Simulation summary

compound; space group; system; theory; result
InGeS; P4/nmm, No. 129; in the YGeS lattice; HSE06; density of states within about 0.2 eV of the Fermi energy 0.276 states/eV per atom
yttrium lutetium aluminum oxide (Y2LuAlO); P4/mmm, No. 123; at 10 GPa; HSE06; density of states within about 0.2 eV of the Fermi energy 0.465 states/eV per atom
aluminum boride (Al2B); P-3m1, No. 164; -; r2SCAN; "density of states within about 0.2 eV of the Fermi energy 0.242 states/eV per atom; Drude plasma energy ħω_p averaged over directions 9.494 eV; basal-plane Drude plasma energy ħω_p 9.725 eV; intraband plasma frequency ωp (E ∥ c) 9.015 eV; orientationally averaged ρλ figure of merit 7.438 10⁻¹⁶ Ω m²; basal-plane resistivity scaling figure of merit (ρ0λ) 7.144 10⁻¹⁶ Ω m²"
RuSn2 intermetallic; I4/mcm, No. 140; (110) in-plane biaxial strain of +2%; HISS; "density of states within about 0.2 eV of the Fermi energy 0.433 states/eV per atom; strain-induced change in total energy 12.79 meV per atom; average of the two in-plane principal stresses (tension taken as positive) 5.195 GPa"